Computed values

According to HSE06, a (100)-oriented surface of CoZnSn (Ama2) (10.3 Å film) (remark: doubtful: it includes the strain energy of another functional's geometry) has a surface energy of 1.19 J/m2.
According to LDA, a (11$\bar{2}$0)-oriented surface of Ca$_{2}$Mg$_{6}$Y (P6/mmm) (13.6 Å film) (remark: doubtful: it includes the strain energy of another functional's geometry) has a surface energy of 0.86 J/m2.